When an Al atom (bonded to 3 O at 1.75 to 1.86 Å and 1 N at 1.83 Å; bonded to the added N; 2.9 Å into the amorphous Al2O3 from the electrode's outer plane) at N on O's site (1.9 Å into the amorphous Al2O3 from the electrode's outer plane) in a stack of amorphous Al2O3 layer between (001)-oriented TiN electrodes with an additional 5.2 oxygen atoms per square nanometre is calculated with LAK ΔSCF on r²SCAN geometries (remark: atoms' shifts narrowly missed their lab check; one small model of the interface; the stack has a lower, rebuilt form; the frozen core made Al's shifts 12% off in test molecules), the Al 2p binding energy shift with respect to the same atom without the defect is -0.68 eV.
We ran r²SCAN ΔSCF on HSE06 geometries on an Al atom (bonded to 2 O at 1.70 to 1.85 Å and 2 As at 2.43 to 2.52 Å; 2.1 Å from the defect's centre; 0.9 Å into the amorphous Al2O3 from the interface) at an O vacancy (charge 0; 1.0 Å into the amorphous Al2O3 from the interface) in a stack of Al2O3 on arsenic-terminated (001) In0.5Ga0.5As (remark: atoms' shifts narrowly missed their lab check; one small model of the interface; the alloy is an ordered stand-in; includes a wider rearrangement of the stack; the frozen core made Al's shifts 12% off in test molecules) and found that its Al 2p binding energy shift with respect to the same atom without the defect is -0.96 eV.
We ran r²SCAN ΔSCF on HSE06 geometries on an Al atom (bonded to 5 O at 1.85 to 1.91 Å; 2.4 Å from the defect's centre; 0.7 Å into the amorphous Al2O3 from the interface) at an O vacancy (charge +2; 0.4 Å into the amorphous Al2O3 from the interface) in a stack of amorphous Al2O3 on amorphous In3GaZn2O8 (remark: atoms' shifts narrowly missed their lab check; one small model of the interface; includes a wider rearrangement of the stack; the frozen core made Al's shifts 12% off in test molecules) and found that its Al 2p binding energy shift with respect to the same atom without the defect is 0.51 eV.
We ran HSE06 ΔSCF on r²SCAN geometries on a defect pair of La-site Al and the O vacancy (AlLa–VO) in hexagonal La2O3 (charge 0, on the O site with 4 La at 2.37 to 2.45 Å, atom: Al with 3 O at 1.84 to 1.86 Å, part of the defect) (remark: such values missed their lab check, which had only other elements) and found that its Al 2p core-level shift with respect to Al_La in the 0 charge state is -0.85 eV.
When an Al atom (bonded to 1 H at 1.69 Å and 4 O at 1.82 to 1.92 Å; bonded to the added H; 0.3 Å into the amorphous Al2O3 from the interface) at an O vacancy with added 2 H (charge +2; 1.8 Å into the amorphous Al2O3 from the interface) in a stack of amorphous Al2O3 film on amorphous SiO2 is calculated with PBEsol ΔSCF on HSE06 geometries (remark: atoms' shifts narrowly missed their lab check; one small model of the interface; includes a wider rearrangement of the stack; the frozen core made Al's shifts 12% off in test molecules), the Al 2p binding energy shift with respect to the same atom without the defect is 1.49 eV, the initial-state term of ΔEB(Al 2p) relative to the same atom in the defect-free model is 1.71 eV and the contribution of final-state screening to the aluminum 2p XPS shift compared with the same atom without the defect is -0.22 eV.
When an Al atom (bonded to 3 N at 1.89 to 1.95 Å; 1.8 Å from the defect's centre; 5.8 Å into the Al0.25Ga0.75N from the interface at the metal face (0001) of Al0.25Ga0.75N) at an N vacancy (charge 0; spin moment 1 μB; 5.8 Å into the Al0.25Ga0.75N from the interface at the N face (000-1) of Al0.25Ga0.75N) in a stack of Si3N4/Al0.25Ga0.75N system (polar Al0.25Ga0.75N orientations) is calculated with HSE06 ΔSCF (remark: atoms' shifts narrowly missed their lab check; one small model of the interface; the mean of any spin-split line; the frozen core made Al's shifts 12% off in test molecules), the Al 2p binding energy minus its average over interior sites of the Al0.25Ga0.75N without the defect is -0.04 eV.
When an Al atom (bonded to 5 O at 1.79 to 2.04 Å; 4.8 Å into the amorphous Al2O3 from the electrode's outer plane) in a stack of metal-insulator-metal structure with Mo(110) electrodes and an amorphous Al2O3 dielectric is calculated with PBEsol ΔSCF on r²SCAN geometries (remark: atoms' shifts narrowly missed their lab check; one small model of the interface; the stack has a lower, rebuilt form; the shift's zero is unsure by a few tenths of an eV; the frozen core made Al's shifts 12% off in test molecules), the Al 2p peak shift toward higher binding energy from the average position in a-Al2O3 at 3 to 5.5 Å from the metal surface is -0.04 eV, the initial-state component of the Al 2p BE shift (vs. mean BE 3–5.5 Å from the metal in a-Al2O3) is 0.00 eV and the electronic relaxation contribution to the Al 2p BE shift vs. the average over aluminum atoms 3 to 5.5 Å from the metal in amorphous Al2O3 is -0.04 eV.
We ran r²SCAN ΔSCF on a defect pair of substitutional Al and O in an interstitial position (Al_Si–O_i) in diamond cubic Si (Fd-3m) (charge +1, atom: Al with 1 O at 1.79 Å and 2 Si at 2.34 Å, part of the defect) (remark: such values missed their lab check, which had only other elements; one k-point can split like atoms by about 0.3 eV; less sure, as charge may have moved towards the hole) and found that its Al 2p core-level shift with respect to Al_Si in the -1 charge state is 2.36 eV and its final-state screening term in ΔEB(Al 2p) relative to Al_Si(q = -1) is 0.19 eV.
We ran PBEsol ΔSCF on HSE06 geometries on an Al atom (bonded to 4 N at 1.84 to 2.21 Å; 2.7 Å from the defect's centre; 3.4 Å into the Al0.25Ga0.75N from the interface at the Ga face (0001) of GaN) at an N vacancy (charge +3; 6.1 Å into the Al0.25Ga0.75N from the interface at the Ga face (0001) of GaN) in a stack of coherent epitaxial film of Al0.25Ga0.75N on the (0001) surface of GaN (remark: atoms' shifts narrowly missed their lab check; one small model of the interface; the alloy is an ordered stand-in; the frozen core made Al's shifts 12% off in test molecules) and found that its Al 2p binding energy minus its average over interior sites of the Al0.25Ga0.75N without the defect is 1.45 eV, its aluminum 2p chemical shift excluding final-state screening, referred to the average photoemission line inside the Al0.25Ga0.75N without the defect is 1.47 eV and its ΔEB(Al 2p), final-state component, referred to the average line inside the Al0.25Ga0.75N in the defect-free structure is -0.02 eV.
When an Al atom (bonded to 4 O at 1.73 to 1.84 Å and 1 F at 2.10 Å; bonded to the added F; 2.8 Å into the amorphous Al2SiO5 from the interface at the Ga face (0001) of GaN) at a Ga dangling bond (backed by three N) with added F (charge 0; 0.2 Å into the GaN from the interface at the Ga face (0001) of GaN) in a stack of Al2SiO5-covered GaN(0001) is calculated with HSE06 ΔSCF (remark: atoms' shifts narrowly missed their lab check; one small model of the interface; the frozen core made Al's shifts 12% off in test molecules), the Al 2p binding energy shift with respect to the same atom without the defect is 0.09 eV.
We ran LAK ΔSCF on r²SCAN geometries on an Al atom (bonded to 8 Ti at 2.69 to 3.12 Å, 1 Hf at 2.79 Å and 1 La at 3.18 Å; bonded to the added La; in the electrode's outer plane) at La on Hf's site (2.7 Å into the amorphous HfO2 from the electrode's outer plane) in a stack of amorphous HfO2 between Ti3AlC(001) electrodes (remark: atoms' shifts narrowly missed their lab check; one small model of the interface; the stack's own moments are left out; the frozen core made Al's shifts 12% off in test molecules) and found that its Al 2p CLS vs. the average BE in the defect-free electrode interior is -0.62 eV.
When Be on Al's site next to O on As's site in zinc-blende AlAs (F-43m) (charge 0, atom: Al with 1 O at 1.92 Å and 3 As at 2.46 to 2.52 Å, 1.9 Å from the defect) is calculated with PBEsol ΔSCF on r²SCAN geometries (remark: such values missed their lab check, which had only other elements; one k-point can split like atoms by about 0.3 eV), the Al 2p core-level shift relative to the perfect crystal is 0.86 eV.
We ran PBEsol ΔSCF on HSE06 geometries on an Al atom (bonded to 3 O at 1.81 to 1.96 Å and 1 Al at 2.66 Å; 1.3 Å from the defect's centre; 4.6 Å into the amorphous Al2O3 from the interface) at an O vacancy (charge 0; 3.8 Å into the amorphous Al2O3 from the interface) in a stack of Al2O3 on Si(001) (remark: atoms' shifts narrowly missed their lab check; one small model of the interface; includes a wider rearrangement of the stack; the frozen core made Al's shifts 12% off in test molecules) and found that its Al 2p chemical shift from the average binding energy in the bulk-like region of the amorphous Al2O3 in the absence of the defect is -0.61 eV, its Al 2p ΔBE (initial-state part, ref. mean BE inside a-Al2O3 without the defect) is -0.06 eV and its screening contribution to the Al 2p binding-energy shift with respect to the average inside the a-Al2O3 without the defect is -0.55 eV.
When a defect pair of O-site N and H in an interstitial position (N_O–H_i) in rhombohedral LaAlO3 (R-3c) (charge 0, atom: Al with 5 O at 1.88 to 1.93 Å and 1 N at 1.96 Å, 2.0 Å from the defect) is calculated with HSE06 ΔSCF on r²SCAN geometries (remark: such values missed their lab check, which had only other elements), the Al 2p core-level shift relative to the perfect crystal is -0.20 eV.
We ran r²SCAN ΔSCF on HSE06 geometries on an Al atom (bonded to 4 O at 1.69 to 1.82 Å; 2.8 Å from the defect's centre; 4.0 Å into the amorphous Al2O3 from the interface) at an O vacancy with added N (charge +4; spin moment 1 μB; 1.5 Å into the amorphous Al2O3 from the interface) in a stack of amorphous Al2O3 film on amorphous InGaZnO4 (remark: atoms' shifts narrowly missed their lab check; one small model of the interface; the mean of any spin-split line; includes a wider rearrangement of the stack; an unsure alignment; atoms move off their sites; the frozen core made Al's shifts 12% off in test molecules) and found that its Al 2p chemical shift from the average binding energy in the bulk-like region of the amorphous Al2O3 in the absence of the defect is 0.57 eV.